Computed values

r2SCAN predicts that dicalcium silicate (Ca2SiO4) in C2/c has a m_e* at 13° from a of 0.51 m_0, an electron effective mass along [010] of 0.52 m_0 and an electron effective mass along a direction 13° from the reciprocal axis c* of 0.57 m_0.

r2SCAN predicts that boron suboxide (B6O) in R-3m has an electron effective mass m* of 0.33 m_0.

r2SCAN predicts that TaNbW6 in P4/mmm has an incompressibility of 287 GPa.

r2SCAN+rVV10 gives NdO(NO3) in Pcca (remark: 4f levels left out) an energy above hull (E_hull) of 0.0 meV/atom and a calculated density of 5.03 g/cm³.

r2SCAN predicts that Zn2B2O5 in P-1 has a valence-band separation E_v1 − E_v2 of 0.00 eV.

r2SCAN+rVV10 shifted to the HSE06 gap predicts that (C2H5N4)(NO3) in Cc has a refractive index at 589 nm at 33° to the c axis of 1.56, a b-axis refractive index at 589 nm of 1.70 and a principal refractive index at 589 nm (25° from a) of 1.75.

r2SCAN+rVV10 predicts that C24H32CuN4O6 in P-1 has an elastic tensor component C44 of 9.4 GPa, an elastic tensor component C55 of 4.6 GPa, an elastic tensor component C66 of 6.8 GPa, an elastic tensor component C14 of 0.5 GPa, an elastic tensor component C15 of -3.9 GPa and an elastic tensor component C16 of -4.5 GPa.

r2SCAN+U predicts that K5FeO4 in Pbca has an electron effective mass m* of 0.54 m_0.